TiCuO2 (space group R-3m) was studied in PBEsol, where its lattice constant a equals 2.909 Å, its lattice constant c equals 17.88 Å, its density equals 5.453 g/cm³, its mean distance to the nearest neighbour equals 1.899 Å and its shortest distance between two atoms equals 1.859 Å.

The (001) facet of Ni2Fe (space group I4/mmm) (15.9 Å film) was studied in PET-OMat-S (machine-learned potential), where its surface energy equals 2.30 J/m².